Computed values

Calculations on *Ni(CH2CHCH2)2 → *Ni(CH2CHCH2)(CH2CHCH) + *H on NiSi2(111) (Si-terminated) with RPBE//rev-vdW-DF2 yield an Ea from the adsorbed reactant of 1.41 eV and an apparent activation energy relative to the gas-phase reactant of -0.11 eV. Calculations on the reaction RhCp(CO)2* + O* → RhCp(CO)* + CO2* on Rh(111) precovered with 10.2 O per nm² (in-plane cell area 1.57 nm²) with r2SCAN+rVV10//rev-vdW-DF2 (remark: the same calculation in rev-vdW-DF2 missed its lab check on clean surfaces' barriers; the slab's lower magnetic state isn't used) yield an activation barrier with respect to the separately adsorbed reactants of 1.23 eV. Calculations on tin segregated at the Cu(111)∥C-terminated 3C-SiC(-1-1-1) coincidence interface (most open Cu site substituted (one solute per 0.72 nm²), 13:9 commensurate cells, misorientation 13.9°, SiC strains -1.4% and -1.4%) with DFT (r2SCAN) (remark: not checked against measurements; an idealized interface, with no sites tried inside the SiC) yield a segregation energy from substitutional solution in bulk copper (negative when the solute is bound) of -0.03 eV. Calculations on Al-site Ti at the (111) ISF in cubic Al [Fm-3m, cubic] (relative to the bulk site) with PBEsol on rescaled r2SCAN geometries (VASP) (remark: not checked against measurements; the reference site may not be converged) yield a site energy ΔE in a hexagonal (ABA) stacking environment, 1.2 Å from the central plane of the planar defect of -0.052 eV and an E_site at d = 3.5 Å from the fault center (cubic layer) of -0.011 eV. Calculations on the gas-phase EI fragmentation pathway GeH3(NCO) + e⁻ → [GeH3]⁺ + NCO + 2e⁻ with ωB97M-V//ωB97X-D3(BJ) (remark: not checked against measurements) yield a thermochemical threshold at 0 K of 12.03 eV. Calculations on a Zn atom (bonded to 4 O at 1.97 to 2.07 Å) in amorphous In-Ga-Zn oxide (In:Ga:Zn = 1:1:4) (defect-free, quenched sample 2) with r2SCAN with semicore states (remark: such values missed their lab check; a learned potential made the glass; the sign means little, as η is near 1) yield a ⁶⁷Zn quadrupolar coupling constant C_Q of 16.9 MHz. Calculations on fluorinated bixbyite In2O3(111) with 3.4 bridging F/nm², after substituting 2 F for each of 2.3 O/nm² (surface area of 1.78 nm² per cell) with r2SCAN+rVV10 (remark: a rebuilt layer, which a real surface needn't reach; from a provisional projection) yield a F-In ICOHP (avg.), added F attached to 2 In of -3.23 eV and a mean fluorine–indium bond order (ICOBI) for added fluorine bound to 2 In of 0.33. With DFT (PBEsol), we obtain for an O vacancy in a stack of amorphous HfO2 and amorphous SiO2 between TiN(001) electrodes with 1.7 more O per nm² (2.1 Å from the electrode's outer plane at interface 1 (with the amorphous HfO2), at a site bonded to 2 Hf + 1 Ti, 8.6×10¹³ per cm²) (remark: one site in one model; the defect moves or rebonds away from this site; not checked against measurements) a formation energy at the Fermi energy of the electrode, using the O2 molecule as the chemical potential reference of 5.94 eV, a gettering energy of this site's O into interior interstitial sites of the electrode (negative = favorable) of 7.49 eV, an energy to transfer this site's O onto an already vacant N site of the electrode (negative if energetically favourable) of 1.70 eV and a ΔE_seg of O from this site to the nearer interface (negative = favourable) of 1.85 eV. With DFT (r2SCAN), we obtain for an O atom (neighbours Ga at 1.85 Å (which has 3 O), In at 2.19 Å (5 O), In at 2.20 Å (6 O); 3.21 Å from the defect) at an O vacancy (charge +1; the missing O was bonded to 1 Ga and 3 Zn; nearest metals Ga at 1.9 Å, Zn at 2.1 Å, Zn at 2.8 Å, Zn at 3.1 Å and Ga at 3.3 Å) in amorphous InGaZnO4 cooled from the melt at 3 K/ps (remark: a learned potential made the glass; it may ionize in a larger cell; this form is never the stable one in HSE06) a s-orbital spin population in the atom's PAW sphere of 0.004 electrons and a p-electron spin moment of the atom within its PAW sphere of 0.052 electrons. With scalar-relativistic r2SCAN, we obtain for a neutral C atom interacting with a neutral N atom in vacuum (energy: CM frame, scattering: classical, potential: repulsive part, state: lowest found) (remark: not checked against measurements) a diffusion cross section at 100 eV of 1.13 Å², a diffusion cross section at 300 eV of 0.580 Å², a diffusion cross section at 1000 eV of 0.204 Å² and a diffusion cross section at 3000 eV of 0.0664 Å². With r2SCAN-D4//PBE0-D3(BJ), we obtain for the gas-phase reaction BBr3(thf) → BBr3 + THF (thf: tetrahydrofuran) (remark: this method missed its lab check) a bond dissociation enthalpy, ΔH_298 of 72.8 kJ/mol. With PBEsol + Landauer transport, we obtain for the interface between bcc Mo(110) and CsCl-structured RhAl(110) (ordered bottom → top, 4:2 lateral supercell, strained ≤2.9%, close-packed directions in parallel) (remark: the same calculation in r2SCAN missed its lab check on sharp joins of pure metals; an idealized interface) an AR of 3.74 fΩ m², a mean electron reflection probability for incidence from the lower Mo of 85.3 %, an average reflection probability of electrons arriving from the overlying RhAl of 54.2 % and a G/A (Landauer) of 0.1865 ×10¹⁵ S/m². Calculations on an ordered monolayer of the phosphonic acid C8H19O3P (R-PO(OH)2 → RPO3H* + ½ H2, R = octyl) on pristine (0001) facet of Ru (molecular coverage 4.54 nm⁻², 2 per periodic cell) with rev-vdW-DF2 yield a tail gauche bond count of 0 per cell, a mean count of surface attachment bonds of 3 per molecule and a mean molecule–substrate oxygen–ruthenium bond distance of 2.23 angstrom. With transition-state theory on HSE06-D3(BJ)//r2SCAN+rVV10, we obtain for the reaction Ru(tmm)(CO)3 → Ru(tmm)(CO)2* + CO (Ru(tmm)(CO)3 = tricarbonyl(trimethylenemethane)ruthenium) at a full inhibitor layer of 2,2,6,6-tetramethyl-3,5-heptanedione (enol) (bound by Hthd + OH* → C11H19O2* + H2O; 1.4 per nm²) on amorphous SiO2 with 4.1 OH per nm² (1.45 nm² cell, gas at 10 Pa) (remark: not checked against measurements; an unconfirmed saddle; one patch of a glass that a learned potential made; the reference layer relaxed to a lower form; the slab has a lower form; with estimated vibrations) an activation energy for reaction out of the adsorbed state from the Arrhenius equation at 250 °C of 2.26 eV, a lg(k/s⁻¹) for the reaction starting from the adsorbed state, 250 °C of -9.8, a log10 of the backward rate constant (s⁻¹) at 250 °C of 8.3 and a log10 of the reactive sticking coefficient at 250 °C of -23.0. Calculations on SiHCH3* → CH3* + SiH* on Mo(110) with harmonic transition-state theory on rev-vdW-DF2 (remark: this method missed its lab check on barriers) yield a log10(k1/s⁻¹), forward step, T = 200 °C of 1.1, a log10(k1/s⁻¹), forward step, T = 300 °C of 3.0, a log10(k1/s⁻¹), forward step, T = 400 °C of 4.4 and a 300 °C reverse rate constant per site at unit coverages, log10(k/s⁻¹) of 3.2. With detailed balance with unit sticking on r2SCAN+rVV10//rev-vdW-DF2, we obtain for MoOBr4 adsorbed on Si-terminated hexagonal MoSi2(10-11) (remark: the same calculation in rev-vdW-DF2 missed its lab check on binding energies; the surface itself rearranges) a log10(kd/s⁻¹) for desorption at 200 °C of -23.8, a log10(kd/s⁻¹) for desorption at 300 °C of -16.5 and a log10(kd/s⁻¹) for desorption at 400 °C of -11.4. With rev-vdW-DF2//r2SCAN+rVV10, we obtain for the reaction Hf(C2H5)* + F* + Zn(C2H5)2(g) → Hf(C2H5)2* + ZnF(C2H5)(g) at a top Hf atom (originally bonded to 6 F) on HfF4(100) (surface area of 1.52 nm² per cell) (remark: not checked against measurements) a reaction energy of the ligand uptake step of 1.50 eV. With r2SCAN-D4//ωB97X-D3(BJ), we obtain for the gas-phase reaction e + WFCl5 → WCl5 + F⁺ + 2e (remark: not checked against measurements) a thermochemical threshold at 0 K of 21.67 eV. With rev-vdW-DF2//r2SCAN+rVV10, we obtain for the reaction O-H* + Si(nPr)Cl3 → O-Si(nPr)Cl2* + HCl (first ligand exchange) on hydroxylated m-HfO2(-111), OH_t = 2.3 nm⁻² and OH_br = 2.3 nm⁻² (t = terminal, br = bridging) (A = 1.31 nm² per surface cell) (remark: not checked against measurements) an E_rxn (separated products vs. separated reactants) of -0.85 eV, a reaction energy at the most stable site found, from separated reactants to separated products of -0.90 eV, an energy change from separated reactants to products still adsorbed on the surface of -1.43 eV and a desorption energy of the gas-phase product of 0.58 eV. Calculations on CHCOH* → CCOH* + H* on Cu(111) with rev-vdW-DF2 yield a breaking C-H bond distance at the TS of 1.70 angstrom, a magnitude of the imaginary vibrational wavenumber at the saddle point, slab kept rigid of 1058 cm⁻¹, a net adsorbate charge at the transition state from Bader analysis of -0.70 e and a ΔE_ZPE‡ for the forward reaction of -0.18 eV. Calculations on pyridine adsorbed on β-Si3N4(0001) with 6.0 OH and 6.0 NH per nm² (molecular adsorbate, areal density 0.67 nm⁻²) with r2SCAN+rVV10 (remark: not checked against measurements; the surface is metastable, as it has a lower form) yield an Ead (negative values indicate attraction to the surface) of -0.79 eV. Calculations on Ru_4 cluster supported on a WSe2 monolayer (without surface reaction) with r2SCAN+rVV10 (remark: this method missed its lab check) yield an energy of the heaped or upright form less the flat-lying form of -0.64 eV. Calculations on Hf(N(CH3)2)2 adsorbed on Si-terminated HfSi(210) (axes b < c < a) with optB88-vdW//rev-vdW-DF2 (remark: the same calculation in rev-vdW-DF2 missed its lab check) yield a formation energy relative to Hf(s), CH4(g), NH3(g) and H2(g) of 1.17 eV. Calculations on the reaction Ge (second layer) + Si (top layer) → Ge (top layer) + Si (second layer) (direct exchange between the top two layers; the two bonded atoms swap places directly, with no adatom or vacancy to help) on biaxially strained Cl-covered Si(001)-(2×1), ε = +1.5% (A = 2.44 nm² per surface cell) with RPBE//r2SCAN+rVV10 (remark: not checked against measurements) yield a reaction barrier of 3.32 eV and an Ea,rev of 3.04 eV.